Calculated properties

r2SCAN predicts that a Zn atom (neighbours O at 1.93, 1.97 and 2.03 Å; H at 1.64 Å; nearest metal Zn at 3.12 Å; 1.64 Å from the defect) at an O vacancy holding one H (charge +1; as H on metal; the missing O was bonded to 1 In, 1 Ga and 1 Zn; nearest metals Ga at 1.8 Å, Zn at 1.9 Å, In at 2.3 Å, Ga at 3.2 Å and Ga at 3.5 Å) in amorphous multicomponent oxide with In, Ga and Zn cations in a mole ratio of 3:2:1 (remark: not checked against measurements; a learned potential made the glass; without the cell's charged background, about 0.2 eV higher per unit of positive charge; with the core hole its sign may differ) has an initial-state Zn 1s binding energy relative to the average for zinc in the defect-free film of 0.90 eV and an initial-state Zn 1s core-level binding energy shift relative to the same atom in the defect-free structure of 0.59 eV. r2SCAN predicts that a Zn atom (bonded to 4 O; 3.24 Å from the defect) at an O vacancy holding one H (charge +1; as H on metal; the missing O was bonded to 1 Ga and 2 Zn; nearest metals Zn at 1.7 Å, Zn at 1.9 Å, Ga at 2.4 Å, Zn at 2.8 Å and Zn at 2.8 Å) in amorphous Ga-Zn mixed oxide with a molar Ga-to-Zn ratio of 1:5 (remark: not checked against measurements; a learned potential made the glass; without the cell's charged background, about 0.2 eV higher per unit of positive charge; with the core hole its sign may differ) has an initial-state Zn 1s binding energy relative to the average for zinc in the defect-free film of 0.11 eV and an initial-state Zn 1s core-level binding energy shift relative to the same atom in the defect-free structure of 0.04 eV. r2SCAN gives a Zn atom (bonded to 4 O; to 5 O without the defect; 2.49 Å from the defect) at an O vacancy holding one H (charge +1; as H on metal; the missing O was bonded to 2 In, 1 Ga and 1 Zn; nearest metals Ga at 1.7 Å, In at 2.2 Å, In at 2.5 Å, Zn at 2.5 Å and Ga at 3.2 Å) in amorphous multicomponent oxide with In, Ga and Zn cations in a mole ratio of 2:1:3 (remark: not checked against measurements; a learned potential made the glass; without the cell's charged background, about 0.2 eV higher per unit of positive charge; with the core hole its sign may differ) an initial-state Zn 1s binding energy relative to the average for zinc in the defect-free film of 0.16 eV and an initial-state Zn 1s core-level binding energy shift relative to the same atom in the defect-free structure of 0.02 eV. r2SCAN predicts that a Zn atom (bonded to 4 O; to 5 O without the defect; 3.91 Å from the defect) at an O vacancy (charge +2; the missing O was bonded to 4 Zn; nearest metals Zn at 2.0 Å, Zn at 2.1 Å, Zn at 2.3 Å, Zn at 2.5 Å and Zn at 3.3 Å) in amorphous In-Zn mixed oxide with a molar In-to-Zn ratio of 1:5 (remark: not checked against measurements; a learned potential made the glass; includes a lasting rearrangement of the glass; without the cell's charged background, about 0.2 eV higher per unit of positive charge; with the core hole its sign may differ) has an initial-state Zn 1s binding energy relative to the average for zinc in the defect-free film of -0.15 eV and an initial-state Zn 1s core-level binding energy shift relative to the same atom in the defect-free structure of 0.35 eV. r2SCAN gives a Zn atom (bonded to 4 O; 3.82 Å from the defect) at interstitial H (charge -1; as H on metal; nearest metals Ga at 1.5 Å, Ga at 3.3 Å, Zn at 3.3 Å, Ga at 3.3 Å and Ga at 3.4 Å) in amorphous Ga-Zn mixed oxide with a molar Ga-to-Zn ratio of 2:1 (remark: not checked against measurements; a learned potential made the glass; usually not the lowest form at this charge; includes a lasting rearrangement of the glass; without the cell's charged background, about 0.2 eV higher per unit of positive charge; with the core hole its sign may differ) an initial-state Zn 1s binding energy relative to the average for zinc in the defect-free film of -0.25 eV and an initial-state Zn 1s core-level binding energy shift relative to the same atom in the defect-free structure of -0.16 eV. r2SCAN gives a Zn atom (bonded to 4 O; 2.97 Å from the defect) at interstitial H (charge +1; as a hydroxyl; nearest metals Zn at 2.5 Å, Zn at 2.6 Å, Zn at 2.6 Å, Zn at 2.7 Å and Zn at 2.9 Å) in amorphous In-Zn mixed oxide with a molar In-to-Zn ratio of 1:2 (remark: not checked against measurements; a learned potential made the glass; without the cell's charged background, about 0.2 eV higher per unit of positive charge; with the core hole its sign may differ) an initial-state Zn 1s binding energy relative to the average for zinc in the defect-free film of -0.01 eV and an initial-state Zn 1s core-level binding energy shift relative to the same atom in the defect-free structure of 0.01 eV. r2SCAN gives a Zn atom (bonded to 4 O; 2.51 Å from the defect) at an O vacancy (charge 0; the missing O was bonded to 2 In and 2 Zn; nearest metals In at 1.6 Å, In at 1.8 Å, Zn at 2.3 Å, Zn at 2.5 Å and Zn at 3.2 Å) in amorphous multicomponent oxide with In, Ga and Zn cations in a mole ratio of 3:1:1 (remark: not checked against measurements; a learned potential made the glass; includes a lasting rearrangement of the glass; with the core hole its sign may differ) an initial-state Zn 1s binding energy relative to the average for zinc in the defect-free film of 0.29 eV and an initial-state Zn 1s core-level binding energy shift relative to the same atom in the defect-free structure of 0.52 eV. r2SCAN predicts that a Zn atom (neighbours O at 1.99, 2.01 and 2.06 Å; H at 1.56 Å; nearest metal Zn at 2.88 Å; 1.56 Å from the defect) at interstitial H (charge -1; as H on metal; nearest metals Zn at 1.6 Å, Zn at 2.4 Å, Zn at 2.4 Å, Zn at 2.7 Å and Zn at 3.2 Å) in amorphous In-Zn mixed oxide with a molar In-to-Zn ratio of 1:3 (remark: not checked against measurements; a learned potential made the glass; usually not the lowest form at this charge; includes a lasting rearrangement of the glass; without the cell's charged background, about 0.2 eV higher per unit of positive charge; with the core hole its sign may differ) has an initial-state Zn 1s binding energy relative to the average for zinc in the defect-free film of 0.67 eV and an initial-state Zn 1s core-level binding energy shift relative to the same atom in the defect-free structure of 0.32 eV. r2SCAN gives a Zn atom (bonded to 4 O; 3.92 Å from the defect) at an O vacancy (charge 0; the missing O was bonded to 2 Ga and 1 Zn; nearest metals Ga at 1.7 Å, Zn at 1.9 Å, Ga at 2.9 Å, Ga at 3.0 Å and Ga at 3.6 Å) in amorphous Ga-Zn mixed oxide with a molar Ga-to-Zn ratio of 1:1 (remark: not checked against measurements; a learned potential made the glass; includes a lasting rearrangement of the glass; with the core hole its sign may differ) an initial-state Zn 1s binding energy relative to the average for zinc in the defect-free film of 0.12 eV and an initial-state Zn 1s core-level binding energy shift relative to the same atom in the defect-free structure of 0.35 eV. r2SCAN predicts that a Zn atom (bonded to 4 O; to 5 O without the defect; 3.07 Å from the defect) at interstitial H (charge -1; as H on metal; nearest metals In at 1.8 Å, In at 1.9 Å, In at 2.1 Å, Zn at 3.1 Å and In at 3.4 Å) in amorphous In-Zn oxide (In:Zn = 5:1) (remark: not checked against measurements; a learned potential made the glass; the structure isn't a minimum in HSE06; usually not the lowest form at this charge; without the cell's charged background, about 0.2 eV higher per unit of positive charge; with the core hole its sign may differ) has an initial-state Zn 1s binding energy relative to the average for zinc in the defect-free film of 0.42 eV and an initial-state Zn 1s core-level binding energy shift relative to the same atom in the defect-free structure of 0.18 eV. r2SCAN gives a Zn atom (bonded to 4 O; 3.60 Å from the defect) at an O vacancy holding one H (charge -1; as H on metal; the missing O was bonded to 2 In and 1 Ga; nearest metals Ga at 1.6 Å, In at 1.6 Å, In at 2.8 Å, Ga at 3.2 Å and Zn at 3.5 Å) in amorphous In-Ga-Zn oxide (In:Ga:Zn = 2:1:2) (remark: not checked against measurements; a learned potential made the glass; it may ionize in a larger cell; metals trap two of the electrons, and in HSE06 such forms are almost never as stable as charge +1; without the cell's charged background, about 0.2 eV higher per unit of positive charge; with the core hole its sign may differ) an initial-state Zn 1s binding energy relative to the average for zinc in the defect-free film of 0.24 eV and an initial-state Zn 1s core-level binding energy shift relative to the same atom in the defect-free structure of -0.05 eV. r2SCAN predicts that a Zn atom (bonded to 4 O; 3.72 Å from the defect) at interstitial H (charge -1; as a hydroxyl; nearest metals Ga at 2.4 Å, Ga at 2.5 Å, Ga at 2.6 Å, Ga at 3.0 Å and In at 3.1 Å) in amorphous In-Ga-Zn oxide (In:Ga:Zn = 1:4:1) (remark: not checked against measurements; a learned potential made the glass; metals trap two of the electrons, and in HSE06 such forms are almost never as stable as charge +1; without the cell's charged background, about 0.2 eV higher per unit of positive charge; with the core hole its sign may differ) has an initial-state Zn 1s binding energy relative to the average for zinc in the defect-free film of -0.28 eV and an initial-state Zn 1s core-level binding energy shift relative to the same atom in the defect-free structure of -0.05 eV. r2SCAN gives a Zn atom (bonded to 4 O; 3.83 Å from the defect) at interstitial H (charge -1; as a hydroxyl; nearest metals Zn at 2.6 Å, Zn at 2.6 Å, In at 2.7 Å, In at 2.7 Å and Zn at 3.0 Å) in amorphous In-Zn mixed oxide with a molar In-to-Zn ratio of 1:1 (remark: not checked against measurements; a learned potential made the glass; it may ionize in a larger cell; metals trap two of the electrons, and in HSE06 such forms are almost never as stable as charge +1; includes a lasting rearrangement of the glass; without the cell's charged background, about 0.2 eV higher per unit of positive charge; with the core hole its sign may differ) an initial-state Zn 1s binding energy relative to the average for zinc in the defect-free film of -0.05 eV and an initial-state Zn 1s core-level binding energy shift relative to the same atom in the defect-free structure of 0.01 eV. r2SCAN predicts that a Zn atom (bonded to 4 O; 3.95 Å from the defect) at interstitial H (charge -1; as a hydroxyl; nearest metals Zn at 2.4 Å, Ga at 2.6 Å, Zn at 2.6 Å, Ga at 2.6 Å and Zn at 3.0 Å) in amorphous Ga-Zn oxide (Ga:Zn = 1:2) (remark: not checked against measurements; a learned potential made the glass; metals trap two of the electrons, and in HSE06 such forms are almost never as stable as charge +1; without the cell's charged background, about 0.2 eV higher per unit of positive charge; with the core hole its sign may differ) has an initial-state Zn 1s binding energy relative to the average for zinc in the defect-free film of -0.11 eV and an initial-state Zn 1s core-level binding energy shift relative to the same atom in the defect-free structure of -0.04 eV. r2SCAN predicts that a Zn atom (bonded to 3 O; 3.96 Å from the defect) at interstitial H (charge -1; as a hydroxyl; nearest metals Zn at 2.5 Å, In at 2.6 Å, Zn at 2.9 Å, In at 2.9 Å and Zn at 3.4 Å) in amorphous multicomponent oxide with In, Ga and Zn cations in a mole ratio of 1:1:4 (remark: not checked against measurements; a learned potential made the glass; metals trap two of the electrons, and in HSE06 such forms are almost never as stable as charge +1; includes a lasting rearrangement of the glass; without the cell's charged background, about 0.2 eV higher per unit of positive charge; with the core hole its sign may differ) has an initial-state Zn 1s binding energy relative to the average for zinc in the defect-free film of 0.61 eV and an initial-state Zn 1s core-level binding energy shift relative to the same atom in the defect-free structure of 0.17 eV. r2SCAN gives a Zn atom (bonded to 4 O; 3.36 Å from the defect) at an O vacancy (charge +2; the missing O was bonded to 1 In, 1 Ga and 1 Zn; nearest metals Zn at 1.9 Å, In at 2.2 Å, Zn at 2.5 Å, Ga at 3.1 Å and Zn at 3.4 Å) in amorphous InGaZnO$_{4}$ quenched at 270 K/ps (remark: not checked against measurements; a learned potential made the glass; includes a lasting rearrangement of the glass; without the cell's charged background, about 0.2 eV higher per unit of positive charge; with the core hole its sign may differ) an initial-state Zn 1s binding energy relative to the average for zinc in the defect-free film of 0.17 eV and an initial-state Zn 1s core-level binding energy shift relative to the same atom in the defect-free structure of -0.24 eV. r2SCAN gives a Zn atom (bonded to 4 O; 2.36 Å from the defect) at interstitial H (charge +1; as a hydroxyl; nearest metals Zn at 2.4 Å, In at 2.8 Å, In at 2.8 Å, In at 2.9 Å and In at 3.2 Å) in amorphous In-Zn oxide (In:Zn = 2:1) (remark: not checked against measurements; a learned potential made the glass; without the cell's charged background, about 0.2 eV higher per unit of positive charge; with the core hole its sign may differ) an initial-state Zn 1s binding energy relative to the average for zinc in the defect-free film of 0.20 eV and an initial-state Zn 1s core-level binding energy shift relative to the same atom in the defect-free structure of 0.09 eV. r2SCAN gives a Zn atom (neighbours O at 1.91, 1.95 and 2.08 Å; H at 1.71 Å; nearest metal Zn at 2.58 Å; 1.71 Å from the defect) at an O vacancy holding two H (charge 0; as two H on metals; the missing O was bonded to 4 Zn; nearest metals Zn at 1.8 Å, Zn at 2.1 Å, Zn at 2.4 Å, Zn at 2.8 Å and Ga at 3.4 Å) in amorphous multicomponent oxide with In, Ga and Zn cations in a mole ratio of 1:3:6 (remark: not checked against measurements; a learned potential made the glass; with the core hole its sign may differ) an initial-state Zn 1s binding energy relative to the average for zinc in the defect-free film of 0.42 eV and an initial-state Zn 1s core-level binding energy shift relative to the same atom in the defect-free structure of 0.16 eV. r2SCAN predicts that a Zn atom (bonded to 4 O; 3.46 Å from the defect) at an O vacancy holding one H (charge +1; as H on metal; the missing O was bonded to 2 Ga and 1 Zn; nearest metals Ga at 1.7 Å, Zn at 2.1 Å, Ga at 2.4 Å, Zn at 3.5 Å and Zn at 3.6 Å) in amorphous multicomponent oxide with In, Ga and Zn cations in a mole ratio of 1:1:2 (remark: not checked against measurements; a learned potential made the glass; without the cell's charged background, about 0.2 eV higher per unit of positive charge; with the core hole its sign may differ) has an initial-state Zn 1s binding energy relative to the average for zinc in the defect-free film of 0.05 eV and an initial-state Zn 1s core-level binding energy shift relative to the same atom in the defect-free structure of 0.04 eV. r2SCAN predicts that a Zn atom (bonded to 4 O; 2.94 Å from the defect) at an O vacancy holding two H (charge 0; as two H on metals; the missing O was bonded to 3 Ga; nearest metals Ga at 1.7 Å, Ga at 1.9 Å, Ga at 2.0 Å, Ga at 3.2 Å and Zn at 3.2 Å) in amorphous Ga-Zn mixed oxide with a molar Ga-to-Zn ratio of 5:1 (remark: not checked against measurements; a learned potential made the glass; includes a lasting rearrangement of the glass; with the core hole its sign may differ) has an initial-state Zn 1s binding energy relative to the average for zinc in the defect-free film of 0.02 eV and an initial-state Zn 1s core-level binding energy shift relative to the same atom in the defect-free structure of -0.13 eV. r2SCAN predicts that a Zn atom (bonded to 4 O; 3.84 Å from the defect) at an O vacancy holding two H (charge 0; as two H on metals; the missing O was bonded to 2 In, 1 Ga and 1 Zn; nearest metals In at 2.0 Å, In at 2.2 Å, Ga at 2.3 Å, Zn at 2.8 Å and Ga at 3.3 Å) in amorphous In-Ga-Zn oxide (In:Ga:Zn = 3:1:2) (remark: not checked against measurements; a learned potential made the glass; includes a lasting rearrangement of the glass; with the core hole its sign may differ) has an initial-state Zn 1s binding energy relative to the average for zinc in the defect-free film of 0.53 eV and an initial-state Zn 1s core-level binding energy shift relative to the same atom in the defect-free structure of -0.31 eV. r2SCAN predicts that a Zn atom (bonded to 4 O; 2.24 Å from the defect) at an O vacancy (charge +2; the missing O was bonded to 1 In, 1 Ga and 2 Zn; nearest metals Zn at 1.9 Å, Zn at 2.2 Å, Ga at 2.4 Å, In at 2.6 Å and Zn at 3.1 Å) in amorphous multicomponent oxide with In, Ga and Zn cations in a mole ratio of 5:1:6 (remark: not checked against measurements; a learned potential made the glass; without the cell's charged background, about 0.2 eV higher per unit of positive charge; with the core hole its sign may differ) has an initial-state Zn 1s binding energy relative to the average for zinc in the defect-free film of 0.53 eV and an initial-state Zn 1s core-level binding energy shift relative to the same atom in the defect-free structure of 0.27 eV. r2SCAN gives a Zn atom (bonded to 3 O; to 4 O without the defect; 1.90 Å from the defect) at an O vacancy with one H 3.8 Å away (charge -1; as H on metal; the missing O was bonded to 1 Ga and 2 Zn; the metals nearest to the vacant site are In at 1.6 Å, In at 1.8 Å, Zn at 1.9 Å, Zn at 3.5 Å and In at 3.6 Å) in amorphous In-Ga-Zn oxide (In:Ga:Zn = 5:1:3) (remark: not checked against measurements; a learned potential made the glass; it may ionize in a larger cell; metals trap two of the electrons, and in HSE06 such forms are almost never as stable as charge +1; without the cell's charged background, about 0.2 eV higher per unit of positive charge; with the core hole its sign may differ) an initial-state Zn 1s binding energy relative to the average for zinc in the defect-free film of 0.46 eV and an initial-state Zn 1s core-level binding energy shift relative to the same atom in the defect-free structure of 0.77 eV. r2SCAN gives a Zn atom (bonded to 4 O; 3.76 Å from the defect) at interstitial H (charge -1; as H on metal; nearest metals Zn at 1.8 Å, In at 2.0 Å, Zn at 2.0 Å, Ga at 3.1 Å and Zn at 3.6 Å) in amorphous multicomponent oxide with In, Ga and Zn cations in a mole ratio of 1:3:2 (remark: not checked against measurements; a learned potential made the glass; usually not the lowest form at this charge; includes a lasting rearrangement of the glass; without the cell's charged background, about 0.2 eV higher per unit of positive charge; with the core hole its sign may differ) an initial-state Zn 1s binding energy relative to the average for zinc in the defect-free film of 0.19 eV and an initial-state Zn 1s core-level binding energy shift relative to the same atom in the defect-free structure of 0.05 eV.